Computed values

When a surface Ti atom (bonded to 8 Si, and to O and C of the adsorbate; level with the adsorbate-free surface's top heavy atom) beside reacted W(CO)6 (split into C6O5W (on Si and Ti) and O (on Si and Ti)) on clean C54 TiSi$_2$(001) surface (surface concentration Γ = 0.64 nm⁻²) is calculated with PBEsol ΔSCF on r2SCAN+rVV10 geometries (remark: its lab check passed, but had no case like this; the thin slab distorts; the surface is metastable, as it has a lower form; other products may be lower), the Ti 2p3/2 BE shift from the substrate signal is 0.65 eV.

We ran DFT-LDA on a bilayer of H-MoSTe (S-Mo-Te from the bottom) sliding from AbA BcB to AbA CaC stacking (sites lettered from the bottom, anions in capitals) (remark: not checked against measurements; rough, as the gap is nearly or fully closed; the LDA lacks long-range dispersion) and found that its interlayer binding energy (in AbA BcB stacking) is 16.02 meV/Å².

We ran harmonic transition-state theory on rev-vdW-DF2 on *Co(CH$_2$CHCH$_2$)(CO)$_3$ decomposition to *Co(CO)$_3$ + *CH$_2$CHCH$_2$ over the Si-terminated (111) facet of CoSi$_2$ already covered by 8.1 H adatoms per nm² (lateral cell area: 1.49 nm²) (remark: this method missed its lab check on clean surfaces' barriers; the layer has a lower arrangement that the search missed; a lower path may have been missed; any barrier to entering the layer is left out; may be too fast, as any rise to the separated fragments isn't counted) and found that its base-10 logarithm of the reaction probability per incident gas molecule at 300 °C, if not blocked by the layer is -0.1.

When a 5-atom Ni cluster on α-cristobalite SiO2(101) with 2.4 OSiMe3 and 2.4 OH per nm² (lowest form found, unreacted with the surface) is calculated with GGA-PBEsol (remark: the same calculation in r2SCAN+rVV10 missed its lab check; may include a change of the surface itself; an atom lies within the surface; includes the cost of raising sunken adatoms to the surface; rests on an intact structure that is metastable against reacting with the surface), the −E$_{form}$ per atom of the adsorbed cluster, relative to isolated adatoms (positive = stable) is 0.78 eV and the ΔE for detaching one adatom to infinite separation on the surface is 1.17 eV.

When a Si vacancy with added 4 H near the interface of SiO2 on the polar faces of 4H-SiC (0.7 Å deep in 4H-SiC, interface 1, Si-face (0001) 4H-SiC/SiO$_2$) is calculated with HSE (remark: one site in one model; not checked against measurements), the binding energy (positive if bound) relative to 4 separate atoms of interstitial H 7.0 Å into the 4H-SiC (Fermi level at the CBM of 4H-SiC) is 8.62 eV.

We ran r²SCAN on an O atom (neighbours Ga at 1.85 Å (which has 4 O), Zn at 1.90 Å (4 O), Zn at 1.97 Å (4 O); 3.88 Å from the defect) at interstitial H (charge -1; as H on metal; nearest metals Ga at 1.6 Å, Ga at 2.4 Å, Zn at 3.0 Å, Zn at 3.2 Å and Zn at 3.3 Å) in amorphous gallium zinc oxide with an atomic Ga:Zn ratio of 1:2 (remark: not checked against measurements; a learned potential made the glass; usually not the lowest form at this charge; includes a lasting rearrangement of the glass; without the cell's charged background, about 0.2 eV higher per unit of positive charge; with the core hole its sign may differ) and found that its initial-state oxygen 1s core-electron binding energy minus its mean value in the film without defects is -0.37 eV and its initial-state oxygen 1s core-electron binding energy minus that of the same atom without the defect is -0.42 eV.

We ran LC-ωPBE-D3(BJ)/SMD//B3LYP-D4 on the breaking of the Al-N bond in a cluster model of AlN, AlCl2(H2O)-NH2, on reaction with HCl in the aqueous phase (pathway with the new ligand coordinating to the metal first, 3 additional explicit waters, preformed etchant complex at 1 mol/L) (remark: this method missed its lab check; includes the metal's uptake of water; the metal may hold too few waters) and found that its Gibbs free energy of the reactant complex relative to the separated reactants at 25 °C is -44.1 kJ/mol, its ΔG$_{TS1}$ relative to the sum of the isolated reactants (Al–Cl bond making, T = 25 °C) is 0.7 kJ/mol, its G(intermediate) − G(separated reactants) at 25 °C (bond intact, new non-aqua ligand on the metal) is -20.5 kJ/mol, its ΔG$_{TS2}$ (Al-N breaking + H transfer, T = 25 °C, relative to the free reactants) is 41.0 kJ/mol and its free energy of the product complex with respect to the isolated reactants at 25 °C is -25.0 kJ/mol.

We ran r2SCAN ΔSCF on r2SCAN+rVV10 geometries on a C atom (bonded to H and 2 C, and to Ta of the surface) of intact adsorbed Pt(MeCp)Me3 on TaN(100) (cubic, clean, distorted) (surface concentration Γ = 0.65 nm⁻²) (remark: not checked against measurements; the thin slab distorts; the surface is metastable, as it has a lower form; partly dissociated, with a bond stretched by over 18%; the slab is probably too thin, so it may be 0.4 eV off) and found that its core-level C 1s binding-energy shift (relative to C bonded to H, 2 C and Pt in gaseous Pt(MeCp)Me3, 1.41, 1.43 and 2.33 Å from its heavy neighbours, after adding the adsorbate-free surface's work function) is -2.83 eV, its initial-state part of the C 1s shift (relative to C bonded to H, 2 C and Pt in gaseous Pt(MeCp)Me3, 1.41, 1.43 and 2.33 Å from its heavy neighbours, after adding the adsorbate-free surface's work function) is -1.07 eV and its final-state (screening) part of the C 1s shift (relative to C bonded to H, 2 C and Pt in gaseous Pt(MeCp)Me3, 1.41, 1.43 and 2.33 Å from its heavy neighbours, after adding the adsorbate-free surface's work function) is -1.76 eV.

When CH$_3$CH(CH$_3$)OH on Si/Ti-terminated Ti$_5$Si$_3$(0001) is calculated with r2SCAN+rVV10//rev-vdW-DF2 (remark: the same calculation in rev-vdW-DF2 missed its lab check; run without spin, with rev-vdW-DF2's change with spin added; the program warned about an electronic state), the ΔE$_{ads}$ (negative for stable adsorption) is -1.33 eV and the ΔE$_f$ (vs. CH$_4$(g), H$_2$O(g), H$_2$(g)) is 1.05 eV.

We ran r2SCAN-D4/SMD//B3LYP-D4 on H$_3$PO$_4$-promoted Si–N hydrolysis of the silicon nitride model cluster Si(NH$_2$)$_2$F-NHSiH$_3$ in water (associative pathway, 3 additional explicit waters, etchant concentration 1 mol/L) (remark: this method missed its lab check; the change with temperature is unreliable; probably overstates the barrier, as another protonated group would leave first; another of the molecules may react from a side branch more easily; ωB97M-V's Si-N barriers are far below those from measured etch rates) and found that its log10 of the per-bond transition state theory rate in s⁻¹ at 80 °C in 1 M etchant is 3.4 and its log10 of the per-bond transition state theory rate in s⁻¹ at 160 °C in 1 M etchant is 5.2.

We ran RPBE-D3//r2SCAN+rVV10 on In(acac)3 adsorbed on hydroxylated bixbyite In2O3(111), with 3.4 bridging OH per nm² (coverage 0.56 × 10¹⁴ cm⁻², molecular state) (remark: not checked against measurements; partly dissociated, with a bond stretched by over 18%; a bond of the surface opens) and found that its binding energy to the surface (negative if bound) is -1.30 eV.

When anatase TiO$_2$ (I41/amd) doped with Cl on 0.781% of the O sites (4.6×10²⁰ cm⁻³) (periodic array of neutral dopants, undoped r2SCAN lattice, site symmetry m, no SOC) is calculated with TASK on r2SCAN geometries (remark: the same calculation in HSE06 missed its lab check; another form is close in energy, and other methods may prefer it), the m*$_{opt}$ ∥ c (undoped host, rigid bands, same n) is 5.26 mₑ and the optical effective mass perpendicular to the c axis (undoped host, rigid bands, same electron concentration) is 0.570 mₑ.